Task: estimate the r2SCAN result for Ge(Si) in 4H-silicon carbide in P63mc (4H polytype, Si(h) site, q = 0).
Answer: distance between Ge and its 4 nearest C neighbours 1.96 Å and Ge–C stretching force constant for the 4 nearest C neighbors 10.7 eV/Å²